Calculated properties

compound & space group & theory & result \\
\hline
Ti$_{3}$SeBr$_{4}$Cl$_{3}$ & P3 & r²SCAN+U+rVV10 & depth of the other spin channel's band edge below the valence band maximum 1.08 eV; energy separation between the spin-up and spin-down conduction band minima 0.46 eV \\
yttrium palladium telluride Y$_{6}$PdTe$_{5}$ & C2/m & r²SCAN+rVV10 & reflectance at a wavelength of 450 nm 25 %; reflectance at a wavelength of 550 nm 23 %; reflectance at a wavelength of 633 nm 27 %; reflectance at a wavelength of 650 nm 28 % \\
La-Ni-Sn compound LaNi$_{4}$Sn$_{6}$ & Fmm2 & DFT-r2SCAN & avg. Bader vol. (La) 22.4 Å^3; avg. Bader vol. (Ni) 14.1 Å^3; avg. Bader vol. (Sn) 23.3 Å^3 \\
lithium strontium molybdenum oxide LiSr$_{3}$MoO$_{6}$ & C2/c & r²SCAN+U & saturation magnetisation μ_0M_s 0.077 T \\
Na3Mn(BO3)(PO4) & P21/m & DFT-HSE06 & computed minimum direct energy gap 3.66 eV \\
lithium tin arsenide Li$_{5}$SnAs$_{3}$ & C2/c & DFT-r2SCAN & electric field gradient (EFG) V$_{zz}$ at tin nuclei -13.5 ×10²¹ V/m²; (V$_{xx}$ − V$_{yy}$)/V$_{zz}$ at the Sn site 0.89 \\
Ho$_{4}$Na$_{5}$Si$_{4}$O$_{16}$F & I$\bar{4}$ & DFT-r2SCAN & Ho 5d orbital occupancy per atom 1.2; centroid of the occupied Ho 5d PDOS (E$_{VBM}$ = 0) -2.77 eV; Si 3p orbital occupancy per atom 0.9; centroid of the occupied Si 3p PDOS (E$_{VBM}$ = 0) -3.58 eV; O 2p orbital occupancy per atom 5.1; centroid of the occupied O 2p PDOS (E$_{VBM}$ = 0) -1.97 eV \\
calcium nickel niobium oxide Ca$_{2}$NiNb$_{2}$O$_{8}$ & C2/c & r²SCAN+U shifted to the HSE06 gap & zero-frequency electronic refractive index 2.09; high-frequency dielectric constant 4.38; n at 589 nm 2.15; optical anisotropy Δn in the long-wavelength limit 0.053; 589 nm birefringence 0.055; V-number 30 \\
lead actinium iron oxide Pb$_{2}$AcFeO$_{6}$ & R3 & r²SCAN+U & V/N 15.3 Å³/atom \\
thallium titanium chloride Tl$_{3}$TiCl$_{7}$ & Cm & r²SCAN+rVV10 & m$_{e}$* (DOS) 7.5 m_0; effective DOS N$_{c}$ (T = 300 K) 5.2e+20 per cm³; gap to the next-higher conduction band 0.00 eV; hole effective mass m$_{h}$* 1.7 m_0; density-of-states mass m$_{d}$* for holes 3.9 m_0; effective DOS N$_{v}$ (T = 300 K) 2e+20 per cm³ \\
C$_{3}$H$_{5}$BrN$_{2}$O & P2$_{1}$/c & r²SCAN+rVV10 & effective mass of electrons along the crystallographic b axis 1.3 m_0; m$_{e}$* at 4° from the ab-plane normal 2.0 m_0; m$_{e}$* (4° from [100]) 3.8 m_0 \\
calcium indium chloride Ca$_{2}$InCl$_{5}$ & Cmcm & r²SCAN+rVV10 & electric field gradient (EFG) V$_{zz}$ at calcium nuclei 0.88 ×10²¹ V/m²; (V$_{xx}$ − V$_{yy}$)/V$_{zz}$ at the Ca site 0.11; absolute value of eQV_zz/h at the calcium nucleus 0.868 MHz; frequency of the uppermost Ca NQR line 0.186 MHz; electric field gradient (EFG) V$_{zz}$ at indium nuclei 3.93 ×10²¹ V/m²; (V$_{xx}$ − V$_{yy}$)/V$_{zz}$ at the In site 0.42 \\
Li-Cd compound Li$_{4}$Cd & C2/m & DFT-r2SCAN & density of states at the Fermi level 0.39 per eV per atom \\
LaNiAg2 & Cmcm & DFT-r2SCAN & nearest-neighbour bond length d(Ni–Ag) 2.69 Å; nearest-neighbour bond length d(La–Ni) 2.70 Å \\
radium iron tungsten oxide Ra$_{2}$FeWO$_{6}$ & I4/mmm & r²SCAN+U & average electron effective mass 1.30 m_0 \\
palladium platinum sulfide PdPtS$_{2}$ & Pmna & DFT-r2SCAN & avg. Bader vol. (Pd) 18.3 Å^3; avg. Bader vol. (Pt) 21.1 Å^3; avg. Bader vol. (S) 17.9 Å^3 \\